{"formula": "Br6CsKSn2", "sg": "P4/mmm, tetragonal", "case": "on the lattice of CsKSn2I6", "xc": "HSE06@PBE", "calculated band gap [eV]": 1.78}
{"formula": "zinc blende CdO", "case": "+1.5% biaxial strain in the (001) plane", "xc": "PBEsol", "lowest optical phonon at the zone centre (negative if imaginary) [cm⁻¹]": 319.2}